Simulation summary

PBEsol gives the (100) surface of RhGe in Pnma (11.3 Å film) a density of electronic states g(E) within roughly 0.2 eV on either side of the Fermi level of 0.600 states/eV per atom.
PBE predicts that the (11-20) surface of hexagonal TaNbCP in P-6m2 (film thickness 4.0 Å) (remark: doubtful: the cells may differ in a second way, such as a distortion that only some of them made, so their differences needn't come from the stated change) has a density of electronic states g(E) within roughly 0.2 eV on either side of the Fermi level of 0.619 states/eV per atom.
LDA gives an ultrathin sheet of orthorhombic TiOCl in Pmmn (1L nanosheet) a density of electronic states g(E) within roughly 0.2 eV on either side of the Fermi level of 0.510 states/eV per atom.
PBE gives the (100) surface of tetragonal LaCu2Si2 in I4/mmm (film thickness 4.2 Å) a density of electronic states g(E) within roughly 0.2 eV on either side of the Fermi level of 0.413 states/eV per atom.
PBEsol predicts that the (110) surface of tetragonal TiTaRu2 in P4/mmm (film thickness 8.7 Å) (remark: doubtful) has a density of electronic states g(E) within roughly 0.2 eV on either side of the Fermi level of 0.726 states/eV per atom.
WC predicts that monoclinic Ag3Al4 in C2/m has a density of electronic states g(E) within roughly 0.2 eV on either side of the Fermi level of 0.304 states/eV per atom.
PBE gives a thin film exposing the (10-10) face of AgTiGe (thickness: approx. 12 Å, indexing: ordered cell, substitution: Zn for outermost Ag) a density of electronic states g(E) within roughly 0.2 eV on either side of the Fermi level of 0.677 states/eV per atom, an electron spin polarization in an energy window around EF of -6.94 % and a maximum atom-resolved spin moment of 0.415 μB.
PBE predicts that the (100) surface of WGe2 in I4/mmm (6.7 Å film) has a density of electronic states g(E) within roughly 0.2 eV on either side of the Fermi level of 0.757 states/eV per atom.
PBEsol predicts that a (0001) film of Mn3Ir (about 8 Å thick, with Mg for the outermost Mn) has a density of electronic states g(E) within roughly 0.2 eV on either side of the Fermi level of 0.989 states/eV per atom.
r2SCAN+rVV10 gives the (110) surface of tetragonal TiNiCuZn in P4mm (film thickness 8.6 Å) a density of electronic states g(E) within roughly 0.2 eV on either side of the Fermi level of 0.669 states/eV per atom.
vdW-DF-cx predicts that the (110) surface of BeNi in Pm-3m (11.0 Å film) has a density of electronic states g(E) within roughly 0.2 eV on either side of the Fermi level of 0.407 states/eV per atom.
r2SCAN predicts that the (100) surface of monoclinic WGeSn in C2/m (film thickness 8.6 Å) has a density of electronic states g(E) within roughly 0.2 eV on either side of the Fermi level of 0.525 states/eV per atom.
PBEsol predicts that a thin film exposing the (110) face of PtAl (thickness of about 13 Å, with substitution of the outermost Al by Ga) has a density of electronic states g(E) within roughly 0.2 eV on either side of the Fermi level of 0.378 states/eV per atom.
AM05 predicts that cubic BeCo2Si in Fm-3m has a density of electronic states g(E) within roughly 0.2 eV on either side of the Fermi level of 0.391 states/eV per atom and a mean Fermi speed of 3.364 10⁵ m/s.
PBEsol predicts that the (11-20) surface of rhombohedral Ge4Si3C in R3m (film thickness 5.6 Å) (remark: doubtful) has a density of electronic states g(E) within roughly 0.2 eV on either side of the Fermi level of 0.287 states/eV per atom.
PBEsol predicts that the (100) surface of Mn2AlB2 MAB phase in Cmmm (film thickness 7.2 Å) has a density of electronic states g(E) within roughly 0.2 eV on either side of the Fermi level of 0.611 states/eV per atom, an electron spin polarization in an energy window around EF of 0.54 % and a maximum atom-resolved spin moment of 2.249 μB.
PBE predicts that the (100) surface of orthorhombic TaWMo in Fmm2 (film thickness 6.4 Å) has a density of electronic states g(E) within roughly 0.2 eV on either side of the Fermi level of 1.331 states/eV per atom.
optB88-vdW gives orthorhombic WMo2 in Fmmm a density of electronic states g(E) within roughly 0.2 eV on either side of the Fermi level of 0.586 states/eV per atom and a mean Fermi speed of 7.417 10⁵ m/s.
PW91 gives Ta2NbRu3 in P4/mmm a density of electronic states g(E) within roughly 0.2 eV on either side of the Fermi level of 0.745 states/eV per atom.
PBEsol predicts that orthorhombic FeCoPt in Imm2 has a density of electronic states g(E) within roughly 0.2 eV on either side of the Fermi level of 1.122 states/eV per atom, a mean Fermi speed of 2.729 10⁵ m/s, an electron spin polarization in an energy window around EF of -62.40 % and a maximum atom-resolved spin moment of 2.700 μB.
optB86b-vdW predicts that K2Sn2CTe in P3m1 has a density of electronic states g(E) within roughly 0.2 eV on either side of the Fermi level of 0.773 states/eV per atom.
LDA gives the (100) surface of Ti2Mo3 in C2/m (12.7 Å film) a density of electronic states g(E) within roughly 0.2 eV on either side of the Fermi level of 1.172 states/eV per atom.
rev-vdW-DF2 gives an ultrathin sheet of trigonal CoI2 in P-3m1 (layer count 4) a density of electronic states g(E) within roughly 0.2 eV on either side of the Fermi level of 0.841 states/eV per atom, an electron spin polarization in an energy window around EF of 97.72 % and a maximum atom-resolved spin moment of 0.906 μB.
LDA predicts that monoclinic LiAg2 in P2/m has a density of electronic states g(E) within roughly 0.2 eV on either side of the Fermi level of 0.249 states/eV per atom.